DFT results

We ran PBEsol ΔSCF on HSE06 geometries on a Hf atom (bonded to 6 O at 2.02 to 2.22 Å and 1 H at 2.20 Å; bonded to the added H; 3.4 Å into the amorphous Hf0.5Zr0.5O2 from the interface) at interstitial H (charge -2; spin moment 1 μB; 4.5 Å into the amorphous Hf0.5Zr0.5O2 from the interface) in a stack of amorphous SiO2 with an amorphous Hf0.5Zr0.5O2 overlayer (remark: atoms' shifts narrowly missed their lab check; one small model of the interface; includes a wider rearrangement of the stack; includes a move of the unpaired electrons, which photoemission may not show; the frozen core made Hf's shifts 21% too large in test molecules) and found that its final-state (screening) part of the Hf 4f shift (relative to the same atom without the defect) is -0.53 eV.